[DFT (LDA)] NiAu4Cd (P4/mmm): density of states within about 0.2 eV of the Fermi energy = 0.453 states/eV per atom
[TM] Hf-Ru-Zn compound Hf3RuZn2 (P4/mmm, tetragonal): density of states within about 0.2 eV of the Fermi energy = 0.293 states/eV per atom
[DFT-PBEsol] Ta2TiSi2C5 (P3m1), -4.5% biaxial strain in the (11-20) plane: density of states within about 0.2 eV of the Fermi energy = 0.244 states/eV per atom, strain energy = 53.42 meV atom⁻¹, average in-plane stress (tensile positive) = -13.40 GPa
[PBEsol+SOC] RePt5 (Cmmm): density of states within about 0.2 eV of the Fermi energy = 1.030 states/eV per atom
[DFT (r2SCAN)] MgYCu4 (F-43m): density of states within about 0.2 eV of the Fermi energy = 0.416 states/eV per atom
[hybrid DFT (HSE06)] Y2TeS (R3m, rhombohedral) (remark: doubtful: the average over energy may be far from the value at the Fermi level itself, and can even change the other way): density of states within about 0.2 eV of the Fermi energy = 0.137 states/eV per atom
[hybrid DFT (HSE06)] La-Zn-Ga compound LaZnGa2 (R-3m, rhombohedral), lattice parameters set to LaAuGa2 values: density of states within about 0.2 eV of the Fermi energy = 0.312 states/eV per atom, average Fermi velocity = 6.621 10⁵ m/s
[rev-vdW-DF2] CaYB4 (P6/mmm): density of states within about 0.2 eV of the Fermi energy = 0.259 states/eV per atom
[PBEsol+SOC] CsCl-type CoSi, uniaxially strained by -0.5% along [001]: density of states within about 0.2 eV of the Fermi energy = 0.895 states/eV per atom, highest spin moment of any atom = 0.474 μB, maximum absolute m_orb over all atomic sites = 0.012 μB
[SCAN] SrAuGaN (P4/nmm) (remark: doubtful): density of states within about 0.2 eV of the Fermi energy = 0.268 states/eV per atom
[DFT (r2SCAN)] Rh-Pd-Zn compound Rh2PdZn3 (P4/mmm, tetragonal), at p = 12 GPa: density of states within about 0.2 eV of the Fermi energy = 0.338 states/eV per atom
[DFT (r2SCAN)] Zr-Ti-Au compound Zr2TiAu (P4/mmm, tetragonal), -1.6% (100) biaxial strain: density of states within about 0.2 eV of the Fermi energy = 0.850 states/eV per atom, average Fermi velocity = 2.732 10⁵ m/s, strain energy = 6.062 meV atom⁻¹, average in-plane stress (tensile positive) = -3.036 GPa
[vdW-DF-cx] SrRhF6 (strontium rhodium fluoride) (R-3, rhombohedral), lattice parameters set to CaRhF6 values: density of states within about 0.2 eV of the Fermi energy = 0.917 states/eV per atom, spin polarization near EF = -96.09 %, highest spin moment of any atom = 0.635 μB
[DFT (r2SCAN)] NbHf2SiC4 (P3m1), on the lattice of NbTi2SiC4: density of states within about 0.2 eV of the Fermi energy = 0.345 states/eV per atom
[DFT (r2SCAN)] Pt-Cd-Ag compound PtCdAg2 (P4mm, tetragonal): density of states within about 0.2 eV of the Fermi energy = 0.273 states/eV per atom, average Fermi velocity = 10.59 10⁵ m/s, orientationally averaged unscreened plasma frequency = 7.147 eV, Drude plasma frequency for light polarized in the basal plane = 7.058 eV, ωp ∥ c = 7.323 eV, direction-averaged resistivity scaling figure of merit (ρ0λ) = 10.90 10⁻¹⁶ Ω m²
[PBEsol+SOC] SrCrGe (strontium chromium germanide) (P4/nmm, tetragonal) (remark: not the ground state): density of states within about 0.2 eV of the Fermi energy = 0.675 states/eV per atom, highest spin moment of any atom = 2.649 μB, maximum absolute m_orb over all atomic sites = 0.011 μB
[r2SCAN+rVV10] TiVS2Te2 (P-6m2, hexagonal), lattice parameters set to TiMoS2Te2 values: density of states within about 0.2 eV of the Fermi energy = 0.558 states/eV per atom, spin polarization near EF = 12.43 %, highest spin moment of any atom = 1.291 μB
[DFT (r2SCAN)] Al4AsSe3 (I4/mmm, tetragonal), lattice parameters set to Al4AsS3 values: density of states within about 0.2 eV of the Fermi energy = 0.280 states/eV per atom
[DFT (LDA)] Co7Al (Fm-3m), +0.75% uniaxial strain along [001]: density of states within about 0.2 eV of the Fermi energy = 1.473 states/eV per atom, spin polarization near EF = -57.33 %, highest spin moment of any atom = 1.418 μB
[r2SCAN+SOC] Pb3HgSe4 (lead mercury selenide) (P4/mmm, tetragonal): density of states within about 0.2 eV of the Fermi energy = 0.119 states/eV per atom
[hybrid DFT (HSE06)] RbCO3 (R-3c, rhombohedral), -1.2% (11-20) biaxial strain (remark: doubtful: the average over energy may be far from the value at the Fermi level itself, and can even change the other way): density of states within about 0.2 eV of the Fermi energy = 1.081 states/eV per atom
[hybrid DFT (HSE06)] Hf-Zr-Cu compound Hf4ZrCu (P4/mmm, tetragonal): density of states within about 0.2 eV of the Fermi energy = 0.799 states/eV per atom
[HSEsol] Zr2Nb2CN3 (P4mm, tetragonal): density of states within about 0.2 eV of the Fermi energy = 0.277 states/eV per atom
[MS-PBEl] Ti4C3Si (Pmm2, orthorhombic): density of states within about 0.2 eV of the Fermi energy = 0.399 states/eV per atom